Simulation summary

| formula | symmetry | case | method | remark | result |
|---|---|---|---|---|---|
| LaYMo2N6 | Pm | under uniaxial strain of -2.4% in the [001] direction | r2SCAN | - | unit cell dimension a 5.683 Å; length of lattice vector b 3.806 Å; length of lattice vector c 7.758 Å; D_calc 5.242 g/cm³; average distance from each atom to its closest neighbor 1.953 Å; minimum distance from Y to its nearest neighbors 2.303 Å |
| CoAl2 | Fm-3m | - | PBEsol | without LO-TO splitting | highest Γ-point phonon frequency 332 cm-1 |
| Lu3Bi2SbO6 | C2/m | - | optB86b-vdW | - | computed E_g 0.00 eV |
| VPdSi2 | P4/mmm | - | PBEsol | - | density of states within about 0.2 eV of the Fermi energy 0.639 states/eV per atom; average Fermi velocity 4.192 10⁵ m/s; Drude ħω_p (rms average over x, y and z) 5.821 eV; in-plane Drude plasma frequency 6.288 eV; c-axis unscreened plasma energy 4.752 eV; mean ρ_0 × λ over crystal directions 7.970 10⁻¹⁶ Ω m² |
| ZrTi3S8 | R-3m | - | r²SCAN+D3(BJ) | - | hole effective mass (harmonic mean over directions) 0.263 m_e |
| SnSi2O6 | C2 | - | r2SCAN | - | D_calc 3.566 g/cm³; average distance from each atom to its closest neighbor 1.652 Å; unit cell dimension a 9.214 Å; length of lattice vector b 4.837 Å; length of lattice vector c 5.660 Å; ∠(a, c) of the conventional cell 90.58 ° |
| Nb4WCr | P4/mmm | - | PBEsol | without LO-TO splitting | highest Γ-point phonon frequency 260 cm-1 |
| ordered Sn0.75Ge0.25C | Amm2 | - | SevenNet-l3i5 (machine-learned potential) | - | ΔE_mix vs. P42/mnm GeC and P42/mnm SnC 40.53 meV per atom |